| crystal | symmetry | theory | differential Raman cross-section per unit volume of the most intense peak above 50 cm⁻¹ [10⁻⁹ per cm and steradian] | total Raman scattering efficiency above 50 cm⁻¹ (excluding LO modes) [10⁻⁹ per cm and steradian] | area of the dominant Raman line normalised to that of the whole spectrum [%] | ω_max(Γ) without LO-TO splitting [cm^-1] |
|---|---|---|---|---|---|---|
| tetragonal KHf2N3 | I4/mmm | r²SCAN | 612.4 | 1501.2 | 41 | 816 |